DFT results

Compound  Space group  Case  Functional  Remark  Result
CaInGe  P3m1  -  DFT (PBEsol)  -  ΘD (elastic) 260.3 K
MgZn₄  I4/m  -  MACE-MPA-0 (machine-learned potential)  -  bulk modulus B0 54 GPa
Cs2MgPbCl6  Fm-3m  -  r2SCAN meta-GGA  -  hole eff. mass (directional harmonic avg.) 1.531 m0
CsTaOI3Br  P1  -  HSE06+D3(BJ)  -  bulk modulus B0 19 GPa
V3MoCu4Al4  I4mm  -  DFT (PBEsol)  -  bulk modulus B0 156 GPa
α-cristobalite silicon dioxide  -  biaxially strained by -1% in the (100) plane  r2SCAN meta-GGA  -  frequency of the lowest Γ-point optical mode (negative values denote imaginary frequencies) 59.48 cm⁻¹
SnSi₅C₆  C222  -  DFT-LDA  -  conduction-band effective mass 0.32 m0
BaNi₂Ga₂  I4/mmm  -  r2SCAN meta-GGA  -  E_form -0.2 eV/atom
CaSb₂TiO₆  R3  -  HSE06 hybrid DFT  -  computed lowest direct band-gap energy E_dir 4.061 eV
Sr₂Fe₂OSe₂F₂  I4/mmm  external pressure of 4 GPa  DFT (PBEsol)  doubtful: two programs disagree under PBEsol  density of states within about 0.2 eV of the Fermi energy 0.558 states/eV per atom; spin polarization near the Fermi level -19.09 %
CsAlBiH  P3m1  -  r2SCAN meta-GGA  doubtful  static k value 11
Li₃Hg₂In₃Te₈  P4̄  -  r2SCAN meta-GGA  -  frequency of the lowest Γ-point optical mode (negative values denote imaginary frequencies) 19.47 cm⁻¹
Tl₃H₂Cl  Immm  external pressure of 1.5 GPa  r2SCAN meta-GGA  -  atomic volume 21 A^3/atom
zirconium(IV) chloride  I4̄2m  external pressure of 2 GPa  HSE06+D3  -  volume strain εV -19.54 %
Mg₂OS  Cm  -  DFT-LDA  -  computed Eg 2.0 eV
B₄PAsSb₂  R3m  +1% [112̄0] uniaxial strain  HSE06 hybrid DFT  -  frequency of the lowest Γ-point optical mode (negative values denote imaginary frequencies) 83.86 cm⁻¹
La₂Cu  P3̄m1  -  PET-OMat-S (machine-learned potential)  -  bulk modulus B0 32 GPa
BaCuAl₂  R3̄m  lattice parameters set to BaPtAl₂ values  r2SCAN meta-GGA  -  room-temperature resistivity 33 μΩ·cm
Ga₃AlPAs₃  Pmm2  +0.75% [010] uniaxial strain  GFN1-xTB (tight binding)  -  strain energy 0.235 meV atom⁻¹; σ_uniaxial (tensile > 0) 0.410 GPa
Ba₂SrAl₂As₄  C2/m  -  DFT (PBEsol)  doubtful: the gap is so narrow that the bands may be crossed or inverted  computed Eg 0.1 eV
CoNiCuSn₂  P3m1  biaxially strained by -1% in the (112̄0) plane  HISS  -  computed Eg 0.0 eV
MgZrNi2  Fm-3m  +0.75% shear strain between [001] and [110]  DFT (PBEsol)  -  frequency of the lowest Γ-point optical mode (negative values denote imaginary frequencies) 116.9 cm⁻¹
Zn₄OTe₃  P4̄3m  -  HSE06 hybrid DFT  without LO-TO splitting  highest phonon wavenumber at q = 0 (without LO–TO splitting) 335 cm⁻¹
ZrTaSnS₆  P3m1  -  DFT-LDA  -  density of states within about 0.2 eV of the Fermi energy 0.275 states/eV per atom